DFT results

DD-PBE0 on HSE06 geometries run on hexagonal lanthana, H–N complex (H_i–N_O), charge -1, spin 1/2, on the O site with 6 La at a mean 2.73 Å, about C3v symmetry, nucleus: La with 6 O at 2.36 to 2.78 Å, 1 H at 2.38 Å and 1 N at 2.83 Å, 2.38 Å from the atom with the most spin, mean of 3 alike (remark: hardly checked against measurements for such a metal; this charge is never the stable one; the orbital term is left out, and may be large; the isotropic part lacks core polarization) finished: A_iso(¹³⁹La) = -17.6 MHz, axial component T of the ¹³⁹La A-tensor (A∥ = a_iso + 2T) = 5.13 MHz